AlMe2Cl adsorbed on a free monolayer of MoS2, with one top S in 16 missing, 0.72 intact molecules per nm² by r2SCAN+rVV10 -> net atoms-in-molecules (Bader) charge on the adsorbate 0.02 e, VL shift upon adsorption 0.25 eV
HCOOH adsorbate on a clean Cu2O(111) substrate, 0.81 intact molecules per nm² by r2SCAN+rVV10 (remark: partly dissociated, with a bond stretched by over 18%) -> net atoms-in-molecules (Bader) charge on the adsorbate -0.02 e, VL shift upon adsorption -0.20 eV
adsorbed O atom on the bare (110) surface of InAs, surface coverage 0.64 /nm² by r2SCAN+rVV10 (remark: a bond of the surface opens) -> net atoms-in-molecules (Bader) charge on the adsorbate -1.19 e, VL shift upon adsorption 0.08 eV, adsorbate spin magnetic moment from Hirshfeld partitioning (absolute value) 0.00 Bohr magnetons
NH3 on Ir(111) with 13.6 preadsorbed F atoms per nm², 1.03 nm² of surface per periodic cell by rev-vdW-DF2 -> net QTAIM charge on the adsorbate 0.42 e, change in surface work function after adsorption -0.70 eV, harmonic ν_max of the adsorbate 3281 cm⁻¹
SiH3(NMe2) adsorbed on Ru(0001), with a quarter layer of O in hcp hollows (2×2), coverage 0.99 per nm², intact by r2SCAN+rVV10 (remark: at best metastable, as a reacted form is lower in r2SCAN+rVV10) -> net atoms-in-molecules (Bader) charge on the adsorbate 0.12 e, Φ(with adsorbate) − Φ(without adsorbate) -0.97 eV
trisilylamine adsorbed on a free sheet of graphene, 0.77 intact molecules per nm² by r2SCAN+rVV10 -> net atoms-in-molecules (Bader) charge on the adsorbate 0.00 e, Φ(with adsorbate) − Φ(without adsorbate) 0.11 eV
Sn(NMe2)4 adsorbed on bare Pt(111), coverage 0.94 per nm², intact by r2SCAN+rVV10 (remark: partly dissociated, with a bond stretched by over 18%) -> net atoms-in-molecules (Bader) charge on the adsorbate 0.38 e, Φ(with adsorbate) − Φ(without adsorbate) -1.50 eV
Nb(OEt)5 adsorbed on hydroxylated α-Al2O3(0001), with 15.3 bridging OH per nm², 0.73 intact molecules per nm² by r2SCAN+rVV10 -> net atoms-in-molecules (Bader) charge on the adsorbate -0.04 e, VL shift upon adsorption -0.08 eV